DFT results

Task: estimate the PBE result for Al3FeCo [Cm] (remark: doubtful: the cell and its end members may not have kept one structure).
Answer: excess enthalpy over a mechanical mixture of I4/m Fe₄Co and I4/m Al₄Co -127.2 meV atom⁻¹